{"formula": "CeRu4As12", "sg": "Im-3", "case": "at 600 K", "xc": "r2SCAN", "phonon frequency below which 50% of the heat is carried [cm-1]": 81, "phonon frequency below which 90% of the heat is carried [cm-1]": 183}
{"formula": "KCuNpS3", "sg": "Cmcm", "case": "at 300 K", "xc": "r2SCAN", "phonon frequency below which 50% of the heat is carried [cm-1]": 48, "phonon frequency below which 90% of the heat is carried [cm-1]": 91}